{"compound": "wurtzite GaN", "space_group": "P63mc", "system": "Fe on Ga's site next to interstitial H, charge +1, C3v symmetry, local vibrational mode: the 2nd highest of 3, a bend or wag of H across its bond to N, 2-fold degenerate", "method": "DFT-r2SCAN", "share of the mode's kinetic energy (on the defect's H)": 0.67, "share of the mode's kinetic energy (on an N 1.02 Å from the defect's H)": 0.23}
{"compound": "diamond cubic silicon", "system": "interstitial carbon atom next to an interstitial hydrogen atom, charge 0, C1 symmetry, local vibrational mode: the 3rd highest of 7, a bend or wag of H across its bond to C", "method": "DFT-r2SCAN", "share of the mode's kinetic energy (on the defect's H)": 0.90, "share of the mode's kinetic energy (on the defect's C)": 0.08, "angle of the motion from a ⟨100⟩ direction (for the defect's H) [degrees]": 15}
{"compound": "sapphire (aluminium oxide)", "system": "carbon incorporated on the aluminum sublattice next to hafnium incorporated on the aluminum sublattice, charge +2, C3 symmetry, local vibrational mode: the highest of 2, 2-fold degenerate", "method": "DFT-r2SCAN", "share of the mode's kinetic energy (on the defect's C)": 0.75, "share of the mode's kinetic energy (on an O 1.30 Å from the defect's C, the highest in share of 3 such)": 0.08, "share of the mode's kinetic energy (on an O 1.30 Å from the defect's C, the 2nd highest in share of 3 such)": 0.07, "share of the mode's kinetic energy (on an O 1.30 Å from the defect's C, the 3rd highest in share of 3 such)": 0.07}
{"compound": "alpha-quartz silicon dioxide", "space_group": "#154", "system": "gallium incorporated on the silicon sublattice next to nitrogen incorporated on the oxygen sublattice, charge -1, C1 symmetry, local vibrational mode: the only one, mainly a stretch of Si-N, in a phonon gap", "method": "DFT-r2SCAN", "share of the mode's kinetic energy (on the defect's N)": 0.66, "share of the mode's kinetic energy (on a Si 1.69 Å from the defect's N)": 0.26, "angle of the motion from the c axis (for the defect's N) [degrees]": 65}
{"compound": "bixbyite In2O3", "space_group": "Ia-3", "system": "interstitial N, charge +1, C1 symmetry, local vibrational mode: the only one, mainly a stretch of O-N", "method": "DFT-r2SCAN", "share of the mode's kinetic energy (on the defect's N)": 0.53, "share of the mode's kinetic energy (on an O 1.25 Å from the defect's N)": 0.47, "angle of the motion from a ⟨110⟩ direction (for the defect's N) [degrees]": 18}
{"compound": "4H-silicon carbide", "system": "boron incorporated on the carbon sublattice next to an interstitial oxygen atom, 4H polytype, charge +1, Cs symmetry, local vibrational mode: the 4th highest of 4, in a phonon gap", "method": "DFT-r2SCAN", "share of the mode's kinetic energy (on the defect's O)": 0.32, "share of the mode's kinetic energy (on a nearby C)": 0.19, "share of the mode's kinetic energy (on a Si 1.76 Å from the defect's O)": 0.07, "share of the mode's kinetic energy (on a Si 1.75 Å from the defect's O)": 0.07, "angle of the motion from the c axis (for the defect's O) [degrees]": 33}